{"compound": "shorted FeCAP made of (001)-oriented Pca21 Hf0.5Zr0.5O2 and W(110) electrodes", "system": "8 cation planes, ordered alloy, bcc W strained to the film, abrupt single-domain model, polarization relative to cubic fluorite, pointing from bottom to top, one extra H atom between cation planes 2 and 3 from the bottom, one per 79 Å², neutral cell", "method": "PBEsol with a finer k-mesh on r2SCAN+rVV10 geometries", "remark": "not checked against measurements", "energy to add one H relative to H2 at 0 K, uncorrected [eV]": 0.90}